DFT results

* bare Ru(0001) surface, Cl atom (bonded to Nb, and to Ru of the surface; one of 2 alike) of intact adsorbed NbCl5, coverage 0.99 × 10¹⁴ cm⁻²: r2SCAN ΔSCF on r2SCAN+rVV10 geometries (remark: its lab check passed, but had no case like this) core-level Cl 2p3/2 binding energy (from the Fermi level, calibrated to one measured line) 198.79 eV
* bare Al(111) surface, Cl atom (bonded to Al of the surface) of adsorbed atomic Cl, coverage 0.91 × 10¹⁴ cm⁻²: r2SCAN ΔSCF on r2SCAN+rVV10 geometries (remark: its lab check passed, but had no case like this) core-level Cl 2p3/2 binding energy (from the Fermi level, calibrated to one measured line) 198.12 eV
* Si(111):H with a single H on every topmost Si atom, Cl atom (in ClMoO2; bonded to Mo) of the adsorbed product of the step Si-H* + MoO2Cl2 → Si-MoO2Cl* + HCl, coverage 0.87 × 10¹⁴ cm⁻²: r2SCAN ΔSCF on r2SCAN+rVV10 geometries (remark: its lab check passed, but had no case like this; the product may have lower forms; less sure, as electrons probably drifted into a level that the hole pulls down) core-level Cl 2p3/2 binding energy (from the vacuum level of the adsorbate-free surface, calibrated to one measured line) 204.11 eV
* clean Si-Co-Si trilayer-terminated CoSi2(111), Cl atom (bonded to Si and Co of the surface; one of 2 alike) of reacted SiCl4 (split into Cl2Si (on Co) and 2 × Cl (on Co and Si)), coverage 0.91 × 10¹⁴ cm⁻²: r2SCAN ΔSCF on r2SCAN+rVV10 geometries (remark: its lab check passed, but had no case like this; other products may be lower) core-level Cl 2p3/2 binding energy (from the Fermi level, calibrated to one measured line) 198.74 eV
* amorphous Al2O3 with 7.2 OH groups/nm², Cl atom (bonded to Si; accepting 2 H bonds from O) of intact adsorbed SiH3Cl, coverage 0.90 × 10¹⁴ cm⁻²: PBEsol ΔSCF on r2SCAN+rVV10 geometries (remark: its lab check passed, but had no case like this; one small patch, and a learned potential made the glass; the surface is metastable, as it has a lower form; a bond of the surface opens) core-level Cl 2p3/2 binding energy (from the vacuum level of the adsorbate-free surface, calibrated to one measured line) 203.44 eV
* α-cristobalite SiO2(101) with 4.9 single silanols per nm², Cl atom (in AlCl2; bonded to Al; accepting an H bond from O; one of 2 alike) of the adsorbed product of the step O-H* + AlCl3 → O-AlCl2* + HCl, coverage 0.61 per nm²: r2SCAN ΔSCF on r2SCAN+rVV10 geometries (remark: its lab check passed, but had no case like this; the product may have lower forms) core-level Cl 2p3/2 binding energy (from the vacuum level of the adsorbate-free surface, calibrated to one measured line) 205.12 eV
* bare amorphous InGaZnO4, Cl atom (bonded to Si, and to Zn of the surface) of intact adsorbed SiMe3Cl, coverage 0.86 per nm²: PBEsol ΔSCF on r2SCAN+rVV10 geometries (remark: its lab check passed, but had no case like this; one small patch, and a learned potential made the glass; at best metastable, as a reacted form is lower) core-level Cl 2p3/2 binding energy (from the vacuum level of the adsorbate-free surface, calibrated to one measured line) 206.06 eV
* clean RuAl(110), Cl atom (in Cl3OW; bonded to W, and to Al and 2 Ru of the surface) of reacted WOCl4 (split into Cl3OW (on Al and Ru) and Cl (on Al and Ru)), coverage 1.00 × 10¹⁴ cm⁻²: RPBE ΔSCF on r2SCAN+rVV10 geometries (remark: its lab check passed, but had no case like this; other products may be lower) core-level Cl 2p3/2 binding energy (from the Fermi level, calibrated to one measured line) 198.98 eV
* bare Cu(111) surface, Cl atom (bonded to 3 Cu of the surface; one of 3 alike) of the adsorbed product of the step MoCl3* → MoCl2* + Cl* (earlier: MoCl5 dissociates at its bond to Cl, then the fragment gives Cl to the face), coverage 1.14 × 10¹⁴ cm⁻²: RPBE ΔSCF on r2SCAN+rVV10 geometries (remark: its lab check passed, but had no case like this; the product may have lower forms) core-level Cl 2p3/2 binding energy (from the Fermi level, calibrated to one measured line) 198.37 eV
* hydroxylated (-111) face of monoclinic-phase HfO2 bearing 2.3 terminal and 2.3 bridging OH groups per square nanometer, Cl atom (in Cl4Ta; bonded to Ta, and to Hf of the surface; Cl-Ta 2.44 Å, Cl-surface Hf 2.81 Å) of the adsorbed product of the step O-H* + TaCl5 → O-TaCl4* + HCl, coverage 0.76 × 10¹⁴ cm⁻²: HSE06 ΔSCF on r2SCAN+rVV10 geometries (remark: its lab check passed, but had no case like this; the product may have lower forms) core-level Cl 2p3/2 binding energy (from the vacuum level of the adsorbate-free surface, calibrated to one measured line) 203.77 eV
* bare Mo(110), Cl atom (in Cl3Ti; bonded to Ti, and to Mo of the surface) of the adsorbed product of the step TiCl4 → TiCl3* + Cl*, coverage 0.89 per nm²: PBEsol ΔSCF on r2SCAN+rVV10 geometries (remark: its lab check passed, but had no case like this; the product may have lower forms) core-level Cl 2p3/2 binding energy (from the Fermi level, calibrated to one measured line) 199.08 eV
* bare (0001)-oriented β-Si3N4 surface, Cl atom (bonded to Si of the surface) of reacted AlMe2Cl (split into Al (on N), 2 × CH3 (on Si) and Cl (on Si)), coverage 0.67 × 10¹⁴ cm⁻²: HSE06 ΔSCF on r2SCAN+rVV10 geometries (remark: its lab check passed, but had no case like this; the surface is metastable, as it has a lower form; other products may be lower) core-level Cl 2p3/2 binding energy (from the vacuum level of the adsorbate-free surface, calibrated to one measured line) 205.05 eV